Computed values

We ran revPBE on the (11-20) surface of NaBiS2 in R-3m (4.1 Å film) and found that its electron affinity is 2.5 eV.

We ran GGA-PBE on the (100) face of TiBrCl in P4/nmm, No. 129 (11.5-Å-thick slab) and found that its electron affinity is 3.9 eV.

When the (001) face of SnPtS in P2_13, No. 198 (9.2-Å-thick slab) is calculated with GGA-PBE, the electron affinity is 4.6 eV.

When the (010) face of NbTaO5 in P2_1/m, No. 11 (9.6-Å-thick slab) is calculated with GGA-PBEsol, the electron affinity is 4.1 eV.

We ran r²SCAN on the (001) face of cubic rubidium borohydride in F-43m, No. 216 (7.0-Å-thick slab) and found that its electron affinity is 0.5 eV.

When a sheet of CdCl2 is calculated with GGA-PBEsol, the electron affinity is 3.9 eV.

We ran GGA-PBE on an Al_Cr center in a sheet of GeCrTe3 (25% Al substitution) and found that its electron affinity is 4.4 eV.

We ran LDA on the (100) face of tetragonal hafnia (7.2-Å-thick slab) and found that its electron affinity is 2.6 eV. Experimentally, HfO2 (phase not stated) has an electron affinity of 2.5 eV.

We ran GGA-PBEsol on the (11-20) face of AgLi3PCl in R3m, No. 160 (14.2-Å-thick slab) and found that its electron affinity is 2.8 eV.

We ran LDA on the (111) face of sodium telluride in Fm-3m, No. 225 (16.4-Å-thick slab) and found that its electron affinity is 2.2 eV.

When the (110) face of rock-salt rubidium hydride (16.8-Å-thick slab) is calculated with optB86b-vdW, the electron affinity is 1.4 eV.

When the (11-20) face of B2NP in P3m1, No. 156 (5.8-Å-thick slab) is calculated with GGA-PBEsol, the electron affinity is 4.5 eV.

We ran r2SCAN+D3(BJ) on a two-dimensional crystal of Sn3HfS8 in P-3m1, No. 164 (1 monolayer) and found that its electron affinity is 5.8 eV.

We ran GGA-PBE on the (110) face of gallium phosphide (3.9-Å-thick slab) and found that its electron affinity is 3.7 eV. In the lab, the (110) surface of GaP (F-43m) shows an electron affinity of 3.45 eV (single crystal, (110) face, cleaved surface, approximate preliminary value, photoemission).

When the (100) surface of theta-Al2O3 in C2/m (11.6 Å film) is calculated with GGA-PBE, the electron affinity is 2.6 eV. In the lab, Al2O3 (phase not stated) shows an electron affinity of 1 eV.

When the (100) face of Ga2NP in Pmn2_1, No. 31 (7.0-Å-thick slab) is calculated with GGA-PBEsol, the electron affinity is 3.7 eV.

We ran HSE on the (0001) face of β-silicon nitride (7.3-Å-thick slab) and found that its electron affinity is 3.4 eV. When Si3N4 (amorphous) is measured, the electron affinity is 2 eV.

When the (11-20) surface of PbSnSSe in R3m (10.5 Å film) is calculated with WC, the electron affinity is 3.9 eV.

We ran r²SCAN on the (110) face of indium antimonide (14.1-Å-thick slab) and found that its electron affinity is 4.1 eV. When it is measured, the electron affinity is 4.59 eV (single crystal, (110) face, photoelectric threshold minus gap).

When a (11-20) film of Al4C2Si (about 7 Å thick (on the ordered crystal's own axes), with Sn for the outermost Si) is calculated with r²SCAN, the electron affinity is 4.0 eV.

We ran GGA-PBEsol on the (110) surface of RhTaO4 in I41md (4.7 Å film) and found that its electron affinity is 6.2 eV.

When the (001) face of ZrLa2BaO6 in P2_1/c, No. 14 (12.0-Å-thick slab) is calculated with GGA-PBE, the electron affinity is 0.9 eV.

We ran HSE06@PBE on a two-dimensional crystal of Sn2HfS6 in C2/m, No. 12 (N = 2 layers) and found that its electron affinity is 5.4 eV.

When the (11-20) surface of wurtzite AlP in P63mc (11.7 Å film) is calculated with HSE, the electron affinity is 3.7 eV.

We ran GGA-PBEsol on the (010) surface of Mg3CdO4 in C2/m (6.2 Å film) and found that its electron affinity is 3.6 eV.

We ran LDA on a two-dimensional crystal of Na2H6SnO6 in R-3, No. 148 (N = 2 layers) and found that its electron affinity is 2.5 eV.

When a sheet of BiSb5Te9 in Cm (2 layers) is calculated with vdW-DF-cx, the electron affinity is 4.4 eV.

When a (010) film of CaF2 (about 8 Å thick, with Br for the outermost F) is calculated with LDA, the electron affinity is 4.1 eV.

We ran GGA-PBEsol on the (001) surface of MgF2 in Pa-3 (10.0 Å film) and found that its electron affinity is 2.9 eV.

We ran GGA-PBEsol on the (11-20) face of ordered Mg0.5Cd0.5S in P3m1, No. 156 (4.1-Å-thick slab) and found that its electron affinity is 3.5 eV.

We ran GGA-PBEsol on the (010) surface of Lu2YN3 in Immm (7.2 Å film) and found that its electron affinity is 2.9 eV.

We ran LDA on the (010) face of Sc2YLaO6 in Cm, No. 8 (6.8-Å-thick slab) and found that its electron affinity is 2.0 eV.